DFT results

Q: What does DFT (PBEsol) give for randomly placed interstitial N atoms in AlIr [Pm-3m, cubic] (11.8 per 100 lattice sites, begun on the site that a learned potential chose) (remark: the interstitials may not be on their most stable site; many interstitials left their starting site)?
A: The shortest distance from N to the nearest N is 2.52 Å, the shortest distance from N to the nearest Al is 1.79 Å, the shortest distance from N to the nearest Ir is 1.96 Å, the shortest distance from Al to the nearest Al is 2.66 Å, the shortest distance from Al to the nearest Ir is 2.36 Å and the shortest distance from Ir to the nearest Ir is 2.70 Å.

Task: estimate the DFT (PBEsol) result for the amorphous phase of Ni72Al18N10 (melt-quenched, begun with parallel moments) (remark: a learned potential made the glass).
Answer: shortest distance from N to the nearest N 2.81 Å, shortest distance from N to the nearest Al 1.88 Å, shortest distance from N to the nearest Ni 1.77 Å, shortest distance from Al to the nearest Al 2.58 Å, shortest distance from Al to the nearest Ni 2.23 Å and shortest distance from Ni to the nearest Ni 2.25 Å